orthorhombic SrLaTiMoO6 (Pmmm, #47); HSE06; calculated direct gap Eg^dir: 1.54 eV
monoclinic MoCrAl2Ge2 (C2, #5); r²SCAN; largest site-resolved magnetic moment: 2.46 Bohr magnetons; net magnetization: 0.27 T; absolute DOS spin polarization at EF: 100 %; magnetic energy difference ΔE = E_other − EFM (lowest-energy other order): 97 meV per magnetic atom
orthorhombic LiLuO2 (Pnma, #62); a fit to the RPA's screening (on r2SCAN's bands); inverse screening radius: 1.41 Å⁻¹
cubic silicon dioxide (SiO2) (I-43m, #217); r2SCAN0; enthalpy of formation: -3.09 eV/atom [experiment: SiO2 (cristobalite): formation enthalpy -909.5 kJ/mol (298 K, marked uncertain)]
orthorhombic Ir2WO6 (Pna2_1, #33), (110)-oriented surface, against: water; band alignment in DD-RSH-CAM (as a correction to r2SCAN); height of the DD-RSH-CAM conduction band edge above the water reduction level at pH 7: -0.53 eV; DD-RSH-CAM driving force for water oxidation at pH 7: 0.49 eV; lesser of the H₂ and O₂ evolution margins in neutral water calculated with DD-RSH-CAM: -0.53 eV
orthorhombic Ca3RuO5 (P2_12_12_1, #19); r²SCAN; largest site-resolved magnetic moment: 1.10 Bohr magnetons; net magnetization: 0.00 T; magnetic energy difference ΔE = E_other − EFM (lowest-energy other order): -2 meV per magnetic atom
monoclinic tricobalt tetraselenide, element: Se, hole: whole; r2SCAN, with a whole hole; X-ray absorption cross section at the first maximum of the selenium K edge in the full-core-hole approximation: 0.0151 Mb
tetragonal TaNb4Fe4P4 (I4/m, #87), double counting: fixed, bands: pbesol, kelvin: 600; PBEsol+DMFT at 600 K with a fixed double counting, paramagnetic; Eg (DMFT, paramagnetic): 0.0 eV; DMFT mass renormalization: 1.65; Sommerfeld coefficient γ per formula unit from DMFT: 55.0 mJ/(mol K²); largest long-time local moment (z component, paramagnetic DMFT): 0.66 Bohr magnetons; maximum DMFT instantaneous local moment √⟨m_z²⟩: 1.87 Bohr magnetons